trigonal ZnCuIrY3Mg3 (P3, No. 143), neutral C at an interstitial site, 27-atom host supercell by HSE06 hybrid DFT → density of states within about 0.4 eV of the Fermi level 0.575 states/eV per atom
tetragonal Pd2YMg (P4/mmm, No. 123) by HSE06 hybrid DFT → density of states within about 0.4 eV of the Fermi level 0.337 states/eV per atom
cubic PdBaP (P213, No. 198) by r²SCAN+SOC → density of states within about 0.4 eV of the Fermi level 0.415 states/eV per atom
Y4Pd3Cu (Pmm2), neutral Cu-on-Y antisite (next to 2 Cu and 5 Pd), 32-atom cell by DFT (PBEsol) → density of states within about 0.4 eV of the Fermi level 0.683 states/eV per atom
tetragonal In4AgY5 (P4/mmm, No. 123) by r2SCAN meta-GGA → density of states within about 0.4 eV of the Fermi level 0.625 states/eV per atom
ScZrS (P4/nmm), In substituting for Sc, 1 in 8 by mBEEF → density of states within about 0.4 eV of the Fermi level 0.706 states/eV per atom
hexagonal americium(III) chloride (P63/m, No. 176), neutral Li at an interstitial site, 24-atom host supercell by r2SCAN meta-GGA (remark: doubtful: the cells may be in different spin or electronic states, so their differences needn't come from the stated change) → density of states within about 0.4 eV of the Fermi level 0.475 states/eV per atom
hexagonal Al9Ir2Ca (P6/mmm, No. 191) by DFT-LDA → density of states within about 0.4 eV of the Fermi level 0.214 states/eV per atom
cubic triiron silicide (Fm-3m, No. 225), Na substitutional on Fe (next to 4 Fe and 4 Si), sublattice concentration 1/24 by r²SCAN+rVV10 → density of states within about 0.4 eV of the Fermi level 0.635 states/eV per atom, spin polarisation near the Fermi level -38.04 %, net spin moment of the cell 51.86 μB, largest spin moment on one atom 2.705 μB
hexagonal W5Nb2C2N5 (P-6m2, No. 187), P substitutional on N (site 3 of 3), 6.67% P substitution by r²SCAN+rVV10 → density of states within about 0.4 eV of the Fermi level 0.321 states/eV per atom
orthorhombic MoTa2N3 (Pmc21, No. 26) by DFT (PBEsol) → density of states within about 0.4 eV of the Fermi level 0.415 states/eV per atom
Co3NiAs3S5 (R3) by DFT (PBEsol) → density of states within about 0.4 eV of the Fermi level 0.541 states/eV per atom
tetragonal Ru3Nb (I4/mmm, No. 139) by DFT (PBEsol) → density of states within about 0.4 eV of the Fermi level 1.064 states/eV per atom
trigonal Pt5SSe9 (P3m1, No. 156), neutral vacant Se site (site 7 of 9), 45-atom host supercell by r2SCAN meta-GGA → density of states within about 0.4 eV of the Fermi level 0.237 states/eV per atom
MoB (Pnma) by SCAN+rVV10 → density of states within about 0.4 eV of the Fermi level 0.490 states/eV per atom
hexagonal V2Nb (P63/mmc, No. 194), Ti substitutional on vanadium (6-fold site), sublattice concentration 1/24 by DFT (PBEsol) → density of states within about 0.4 eV of the Fermi level 1.050 states/eV per atom